the product complex of the gas-phase ligand exchange SnCl2 + In(CH3)3 → Sn(CH3)Cl + In(CH3)2Cl (singlet) was studied in ωB97X-D3(BJ), where its Sn-Cl distance (bond that the reaction breaks) equals 2.58 Å, its Sn-Cl Mayer bond order (bond that the reaction breaks) equals 0.53, its In-C distance (bond that the reaction breaks) equals 4.07 Å, its In-C Mayer bond order (bond that the reaction breaks) equals 0.00, its Sn-C distance (bond that the reaction forms) equals 2.17 Å and its Sn-C Mayer bond order (bond that the reaction forms) equals 1.06.
Within ωB97X-D3(BJ), the transition state of the gas-phase abstraction SnCl4 + GeH3 → SnCl3 + GeH3Cl (doublet path) is found to have a Sn-Cl distance (breaking bond) of 2.39 Å, a Sn-Cl Mayer bond order (breaking bond) of 0.81, a Ge-Cl distance (forming bond) of 2.69 Å and a Ge-Cl Mayer bond order (forming bond) of 0.28.
the exchange reaction SnCl2(g) + BBr3(g) → SnBrCl(g) + BBr2Cl(g) was studied in ωB97X-D3(BJ), where its Sn-Cl distance (reacting bond in the first reactant) equals 2.35 Å, its Sn-Cl Mayer bond order (reacting bond in the first reactant) equals 1.01, its Hirshfeld charge on the Sn in the first reactant equals 0.49 e, its B-Br distance (reacting bond in the second reactant) equals 1.89 Å, its B-Br Mayer bond order (reacting bond in the second reactant) equals 1.38 and its Hirshfeld charge on the B in the second reactant equals 0.09 e.
the pre-reactive complex in the gas-phase insertion reaction of SnCl2 with SiHCl to give Sn(SiHCl2)Cl (singlet) was studied in ωB97X-D3(BJ), where its Sn-Cl distance (bond that the reaction breaks) equals 2.57 Å, its Sn-Cl Mayer bond order (bond that the reaction breaks) equals 0.51, its Sn-Si distance (bond that the reaction forms) equals 3.10 Å, its Sn-Si Mayer bond order (bond that the reaction forms) equals 0.26, its Si-Cl distance (bond that the reaction forms) equals 2.29 Å and its Si-Cl Mayer bond order (bond that the reaction forms) equals 0.72.